TaAsCl (space group R3m, #160), two-dimensional crystal, thickness 1 layer by PBE (remark: doubtful) → work function Φ 4.92 eV
ScNbGa<sub>2</sub>Sb<sub>2</sub> (0 1 0) surface (space group Amm2, #38), 5.9 Å thin film by PBE → work function Φ 4.15 eV